At the HSE06+D3(BJ) level, V_Ga^{0} (site 3 of 7) in Ga7InSe7Te [#1] (32-atom cell) (remark: doubtful) shows a net μ_spin per cell of 0.500 Bohr magnetons and a maximum local spin moment of 0.180 Bohr magnetons. At the r2SCAN+D3(BJ) level, Bi substituting for S (site 3 of 3) in HfS3 [P21/m] (1 in 24) shows a net μ_spin per cell of 1 Bohr magnetons and a maximum local spin moment of 0.287 Bohr magnetons. At the PBEsol level, a neutral Ba interstitial in BaCrP2O7 [P-1] (44-atom cell) shows a net μ_spin per cell of 18 Bohr magnetons and a maximum local spin moment of 3.775 Bohr magnetons. At the r2SCAN level, Ru_Sn in cubic perovskite barium metastannate (1 in 8) shows a net μ_spin per cell of 2.004 Bohr magnetons and a maximum local spin moment of 1.256 Bohr magnetons. At the PBEsol level, V_Cd^{0} (next to 4 Te) in Cd4MgSe2Te3 [#8] (30-atom cell) (remark: doubtful: the moment doesn't fit the electron count, so bands are partly filled on this k-mesh) shows a net μ_spin per cell of 0.531 Bohr magnetons and a maximum local spin moment of 0.069 Bohr magnetons. According to r2SCAN+rVV10, Au_Mn in HMnNiO3 [#36] (1 in 4) has a net μ_spin per cell of 4 Bohr magnetons and a maximum local spin moment of 3.370 Bohr magnetons. At the PBEsol level, V_P^{0} in NOP [#24] (48-atom cell) shows a net μ_spin per cell of 1 Bohr magnetons and a maximum local spin moment of 0.158 Bohr magnetons. According to PBEsol, Cl substituting for O (site 3 of 4) in SrZrGe2O7 [C2] (1 in 21) has a net μ_spin per cell of 1 Bohr magnetons and a maximum local spin moment of 0.147 Bohr magnetons.